Relaxed structures from a DFT study of Ag on Cd's site next to P on Te's site in CdTe (F-43m)

They can include metastable forms, forms that only their symmetry keeps from distorting, and reference structures, such as a clean host or a free molecule. Many lattices were held, and may come from another functional. Learned potentials proposed many of the starting structures, and made any amorphous part.

A supercell with the defect (1 Ag, 31 Cd, 1 P and 31 Te atoms, charge +2), relaxed in r2SCAN:
64
Lattice="0 0 13.1147 0 13.1149 0 -13.1149 0 0" pbc="T T T"
Cd -9.807 3.306 -0.001
Cd -9.795 9.821 0.019
Cd -6.482 6.56 0.077
Te -1.703 11.524 1.543
Te -11.41 1.598 1.604
Te -4.948 1.676 1.609
Te -1.562 4.82 1.562
Te -11.501 8.145 1.614
Te -8.258 4.98 1.688
Te -8.166 11.457 1.666
Te -4.805 8.156 1.753
Cd -12.761 10.26 2.868
Cd -3.48 6.075 3.078
Cd -3.335 0.016 3.222
Cd -0.012 3.102 3.19
Cd -6.635 3.274 3.237
Cd -6.601 9.753 3.271
Cd -9.808 13.1 3.289
Cd -9.982 6.533 3.371
Te -1.685 1.582 4.872
Te -8.285 1.716 4.921
Te -8.268 8.169 4.915
Te -5.013 11.524 4.855
Te -11.724 4.797 4.98
Te -4.996 4.819 4.995
Te -11.445 11.48 4.964
P -0.859 5.84 5.7
Cd -0.045 0.021 6.511
Cd -6.603 0.115 6.521
Cd -3.368 3.101 6.545
Cd -6.643 6.558 6.527
Cd -9.683 9.948 6.58
Cd -9.887 3.267 6.69
Ag -12.771 7.437 6.902
Cd -3.688 10.26 6.912
Te -1.579 4.797 7.949
Te -11.46 1.52 8.212
Te -8.208 4.924 8.22
Te -4.943 8.145 8.171
Te -8.072 11.544 8.234
Te -1.593 11.481 8.227
Te -4.953 1.597 8.264
Te -11.127 8.575 8.546
Cd -3.187 6.534 9.691
Cd -12.982 3.268 9.783
Cd -6.557 3.306 9.866
Cd -9.743 6.562 9.929
Cd -6.539 9.82 9.877
Cd -9.778 13.078 9.895
Cd -3.267 13.1 9.865
Cd -13.092 9.947 9.989
Te -1.637 1.718 11.386
Te -4.87 4.981 11.416
Te -1.642 8.169 11.405
Te -8.175 1.661 11.497
Te -11.452 4.924 11.464
Te -4.892 11.456 11.505
Te -8.102 8.194 11.571
Te -11.438 11.544 11.6
Cd -3.319 3.275 13.038
Cd -0.029 6.558 13.029
Cd -0.036 0.116 13.068
Cd -3.287 9.753 13.071
Cd -6.564 13.106 13.107

A supercell with the defect (1 Ag, 31 Cd, 1 P and 31 Te atoms, charge +2), relaxed in HSE06:
64
Lattice="0 0 13.1147 0 13.1149 0 -13.1149 0 0" pbc="T T T"
Cd -9.79 9.824 0.016
Cd -6.497 6.551 0.061
Te -11.418 1.604 1.603
Te -4.944 1.672 1.613
Te -1.572 4.827 1.568
Te -11.494 8.145 1.612
Te -1.698 11.516 1.55
Te -8.259 4.974 1.69
Te -4.833 8.171 1.724
Te -8.169 11.462 1.666
Cd -12.761 10.246 2.878
Cd -3.515 6.095 3.043
Cd -3.333 0.009 3.224
Cd -0.022 3.102 3.191
Cd -6.632 3.271 3.241
Cd -9.806 0 3.283
Cd -6.608 9.76 3.277
Cd -9.979 6.535 3.372
Te -1.684 1.575 4.873
Te -8.277 1.712 4.924
Te -8.265 8.168 4.92
Te -5.007 11.516 4.86
Te -11.73 4.785 4.986
Te -4.99 4.827 4.985
Te -11.44 11.489 4.956
P -0.839 5.827 5.719
Cd -0.043 0.014 6.514
Cd -6.6 0.106 6.525
Cd -3.367 3.102 6.535
Cd -6.637 6.553 6.529
Cd -9.683 9.953 6.577
Cd -9.881 3.259 6.69
Ag -12.754 7.446 6.918
Cd -3.68 10.247 6.912
Te -1.572 4.785 7.942
Te -11.461 1.521 8.212
Te -8.209 4.924 8.219
Te -4.946 8.145 8.178
Te -8.074 11.544 8.235
Te -1.601 11.489 8.233
Te -4.955 1.604 8.255
Te -11.117 8.596 8.555
Cd -3.186 6.535 9.694
Cd -12.982 3.259 9.791
Cd -3.274 0 9.867
Cd -6.559 3.304 9.863
Cd -9.75 6.562 9.922
Cd -6.542 9.824 9.882
Cd -9.779 13.082 9.894
Cd -13.096 9.952 9.99
Te -1.633 1.712 11.395
Te -4.867 4.974 11.414
Te -1.638 8.167 11.407
Te -8.174 1.66 11.498
Te -11.453 4.924 11.463
Te -4.892 11.462 11.503
Te -8.109 8.193 11.563
Te -11.437 11.544 11.598
Cd -3.316 3.272 13.041
Cd -0.028 6.553 13.036
Cd -0.033 0.106 13.072
Cd -9.809 3.304 13.112
Cd -3.281 9.76 13.064
Cd -6.561 13.108 13.111

A supercell with the defect (1 Ag, 31 Cd, 1 P and 31 Te atoms, charge +2), relaxed in PBEsol:
64
Lattice="0 0 13.1147 0 13.1149 0 -13.1149 0 0" pbc="T T T"
Cd -6.519 6.55 0.039
Cd -9.789 9.833 0.012
Te -1.696 11.527 1.545
Te -11.421 1.606 1.591
Te -4.939 1.67 1.618
Te -1.574 4.833 1.577
Te -11.474 8.15 1.608
Te -8.249 4.963 1.686
Te -4.868 8.185 1.689
Te -8.172 11.473 1.66
Cd -12.721 10.283 2.844
Cd -3.583 6.086 2.975
Cd -3.323 0.016 3.235
Cd -0.017 3.106 3.191
Cd -6.62 3.273 3.248
Cd -9.807 0.015 3.274
Cd -6.613 9.776 3.277
Cd -9.958 6.533 3.367
Te -1.677 1.586 4.88
Te -8.262 1.704 4.92
Te -8.256 8.172 4.921
Te -5.012 11.527 4.863
Te -11.674 4.751 4.97
Te -4.982 4.832 4.983
Te -11.428 11.51 4.952
P -0.812 5.756 5.745
Cd -0.037 0.023 6.52
Cd -6.608 0.095 6.534
Cd -3.367 3.105 6.54
Cd -6.628 6.56 6.535
Cd -9.695 9.949 6.564
Cd -9.859 3.251 6.686
Cd -3.71 10.28 6.95
Ag -12.711 7.305 6.961
Te -1.588 4.751 7.998
Te -11.455 1.531 8.217
Te -8.203 4.928 8.223
Te -4.949 8.151 8.198
Te -8.091 11.536 8.235
Te -1.606 11.51 8.245
Te -4.966 1.606 8.252
Te -11.134 8.589 8.538
Cd -3.191 6.533 9.714
Cd -12.986 3.251 9.812
Cd -3.283 0.015 9.866
Cd -6.563 3.305 9.864
Cd -9.759 6.566 9.914
Cd -6.547 9.832 9.883
Cd -9.781 13.089 9.892
Cd -13.108 9.948 9.977
Te -1.638 1.706 11.41
Te -4.872 4.964 11.424
Te -1.636 8.172 11.416
Te -8.174 1.659 11.498
Te -11.45 4.927 11.469
Te -8.123 8.199 11.55
Te -4.898 11.472 11.5
Te -11.437 11.535 11.581
Cd -0.023 6.56 13.044
Cd -6.559 0.002 13.113
Cd -0.024 0.095 13.064
Cd -9.808 3.305 13.109
Cd -3.309 3.273 13.053
Cd -3.281 9.775 13.058

A supercell with the defect (1 Ag, 31 Cd, 1 P and 31 Te atoms, charge +2), relaxed in RPBE:
64
Lattice="0 0 13.1147 0 13.1149 0 -13.1149 0 0" pbc="T T T"
Cd -9.793 9.818 0.005
Cd -3.359 9.645 0.065
Cd -6.34 6.591 0.219
Te -1.592 4.801 1.517
Te -1.741 11.548 1.493
Te -11.36 1.545 1.616
Te -4.979 1.664 1.577
Te -11.555 8.169 1.585
Te -8.296 5.026 1.663
Te -8.131 11.398 1.684
Te -4.556 7.96 2
Cd -12.854 10.253 2.883
Cd -0.023 3.073 3.091
Cd -3.351 0.016 3.207
Cd -6.671 3.284 3.162
Cd -6.492 9.644 3.198
Cd -10.032 6.576 3.347
Cd -9.786 13.016 3.332
Cd -2.908 6.03 3.651
Te -1.713 1.611 4.844
Te -5.063 11.547 4.816
Te -8.333 1.764 4.902
Te -11.86 4.879 4.918
Te -8.275 8.174 4.878
Te -5.042 4.799 4.964
Te -11.483 11.428 4.985
P -0.897 6.091 5.661
Cd -0.088 0.026 6.47
Cd -6.626 0.169 6.501
Cd -3.468 3.072 6.533
Cd -6.661 6.55 6.497
Cd -9.66 9.934 6.586
Cd -9.973 3.326 6.657
Cd -3.673 10.253 6.818
Ag -12.768 7.658 6.904
Te -1.643 4.879 7.811
Te -4.972 8.17 8.116
Te -11.499 1.529 8.173
Te -8.222 4.911 8.196
Te -1.572 11.429 8.191
Te -8.068 11.567 8.229
Te -4.941 1.544 8.313
Te -11.042 8.576 8.629
Cd -3.212 6.577 9.641
Cd -13.016 3.328 9.695
Cd -6.564 3.302 9.852
Cd -6.553 9.817 9.878
Cd -3.225 13.016 9.889
Cd -9.801 13.096 9.872
Cd -9.675 6.518 9.999
Cd -13.084 9.933 10.011
Te -1.655 1.767 11.339
Te -11.478 4.91 11.45
Te -4.894 5.027 11.378
Te -1.679 8.174 11.397
Te -8.182 1.656 11.49
Te -4.874 11.397 11.54
Te -8.03 8.163 11.643
Te -11.444 11.567 11.604
Cd -0.057 0.17 13.044
Cd -3.394 3.286 13.003
Cd -0.06 6.551 13.011
Cd -9.821 3.302 13.107
Cd -6.585 13.067 13.087
